{"compound": "Nb–In pair (neutral atoms, isolated)", "system": "Nb → In (at rest), vs. E_lab, classical scattering on the repulsive part of V(r), lowest state found", "method": "scalar-relativistic r2SCAN", "remark": "not checked against measurements", "nuclear stopping cross section at 181 eV [eV Å²]": 470, "nuclear stopping cross section at 543 eV [eV Å²]": 878, "nuclear stopping cross section at 1809 eV [eV Å²]": 1650, "nuclear stopping cross section at 5427 eV [eV Å²]": 2670}
{"compound": "an isolated pair of neutral K and Ge atoms", "system": "lowest electronic state found, classical scattering by the repulsive part of the potential, Ge striking K at rest, by laboratory energy", "method": "scalar-relativistic r2SCAN", "remark": "not checked against measurements", "nuclear stopping cross section at 286 eV [eV Å²]": 495, "nuclear stopping cross section at 857 eV [eV Å²]": 851, "nuclear stopping cross section at 2858 eV [eV Å²]": 1400, "nuclear stopping cross section at 8573 eV [eV Å²]": 2070}